Formula; Space group; System; Functional; Remark; Near-Fermi-level density of states (DOS, window half-width ≈ 0.2 eV) [states/eV per atom]
YScPd4Sn2; R-3m; (11-20) surface, 4.6 Å film; DFT (PBEsol); doubtful; 0.535
Ag2RhCl6; R-3; sheet, 1 layer; HSE06+D3(BJ); -; 1.125
SrPd2Ga; P63/mmc; (10-10) surface, 11.3 Å film; HSE06 hybrid DFT; -; 0.448
TaRu; Cmmm; (110) surface, 9.0 Å film; DFT (PBEsol); -; 0.632